DFT (r2SCAN) predicts that Rb3VO4 in Pnma has a shear modulus of 15 GPa and a Young's modulus of 40 GPa.

DFT (r2SCAN) gives a (100) slab of silver zinc tantalum oxide AgZn7Ta16O48 in C2/m (remark: may be polar) a surface energy of 1.16 J/m².

DFT (r2SCAN) gives a (100)-oriented antiperovskite Ni3InN surface (non-spin-polarized) a surface energy of 1.29 J/m².

DFT (r2SCAN) gives the Pd-Au-Hg-Cd compound Pd3Au2Hg2Cd4 in Cmmm a density of 12.77 g/cm³, a cohesive energy of 2.49 eV/atom and a states at Fermi level of 0.321 per eV per atom.

DFT (r2SCAN) gives the potassium tungsten oxide K3W3O10 in Cmcm a bulk modulus of 108 GPa.

r²SCAN+rVV10 gives a (110) slab of V-Ga compound VGa3 in I4/mmm a work function of 4.10 eV.

DFT (r2SCAN) gives Ti3BN in Pnma a density of 4.80 g/cm³, an energy above competing phases of 16 meV/atom, a cohesive energy of 6.21 eV/atom and a states at Fermi level of 0.52 per eV per atom.

DFT (r2SCAN) gives the (10-12) surface of CuAlHf2N4 in P3m1 (remark: may be polar) a surface energy of 2.04 J/m².